DFT results

r2SCAN meta-GGA predicts that Ra<sub>2</sub>CaPoO<sub>6</sub> (space group Fm-3m, #225) has a highest nuclear quadrupole resonance frequency of oxygen of 2.00 MHz. r2SCAN+rVV10 predicts that CsLiTiCl<sub>6</sub> (space group P312, #149) has a highest nuclear quadrupole resonance frequency of chlorine of 8.46 MHz. r2SCAN+U gives BaAg<sub>4</sub>Cu<sub>3</sub>F<sub>12</sub> (space group Im-3, #204) a highest nuclear quadrupole resonance frequency of copper of 34.2 MHz, a principal EFG component V<sub>zz</sub> at the F site of 7.72 ×10²¹ V/m² and an EFG asymmetry parameter η at the F site of 0.80. r2SCAN+rVV10 gives Rb<sub>2</sub>PbGeI<sub>6</sub> (space group Fm-3m, #225) a highest nuclear quadrupole resonance frequency of iodine of 201 MHz. r2SCAN meta-GGA predicts that K2CaMgH6 (space group Fm-3m) has a highest nuclear quadrupole resonance frequency of hydrogen of 0.026 MHz. r2SCAN meta-GGA predicts that double perovskite strontium aluminum niobate has a highest nuclear quadrupole resonance frequency of oxygen of 0.333 MHz. r2SCAN meta-GGA gives Ni<sub>6</sub>Zn<sub>2</sub>CN (space group P4/mmm, #123) a highest nuclear quadrupole resonance frequency of nitrogen of 0.163 MHz. r2SCAN meta-GGA gives V<sub>2</sub>CoIr<sub>2</sub>CuAl<sub>2</sub> (space group P-4m2, #115) a highest nuclear quadrupole resonance frequency of aluminum of 0.275 MHz. r2SCAN meta-GGA predicts that Rb<sub>2</sub>UHfO<sub>6</sub> (space group Fm-3m, #225) has a highest nuclear quadrupole resonance frequency of oxygen of 0.457 MHz. r2SCAN meta-GGA gives Ba<sub>2</sub>InRhO<sub>6</sub> (space group Fm-3m, #225) a highest nuclear quadrupole resonance frequency of oxygen of 2.11 MHz. r2SCAN meta-GGA predicts that Ba<sub>2</sub>TiSnO<sub>6</sub> (space group Fm-3m, #225) has a highest nuclear quadrupole resonance frequency of oxygen of 1.29 MHz. r2SCAN+rVV10 predicts that Cs<sub>2</sub>NaTbCl<sub>6</sub> (space group Fm-3m, #225) has a highest nuclear quadrupole resonance frequency of chlorine of 2.87 MHz. r2SCAN+U gives Li3Mn4PaO12 (space group Im-3) a highest nuclear quadrupole resonance frequency of oxygen of 1.55 MHz. r2SCAN+U predicts that cubic Co1 K2 N6 Na1 O12 (space group No. 202) has a highest nuclear quadrupole resonance frequency of nitrogen of 3.22 MHz, a principal EFG component V<sub>zz</sub> at the O site of -20.7 ×10²¹ V/m², an EFG asymmetry parameter η at the O site of 0.61, a magnitude of the O quadrupole coupling constant of 12.8 MHz and a highest nuclear quadrupole resonance frequency of oxygen of 3.61 MHz. r2SCAN meta-GGA predicts that SrRh4As12 (space group Im-3) has a highest nuclear quadrupole resonance frequency of arsenic of 44.9 MHz. r2SCAN meta-GGA gives Ag2TaSbO6 (space group Fm-3m) a highest nuclear quadrupole resonance frequency of oxygen of 1.50 MHz.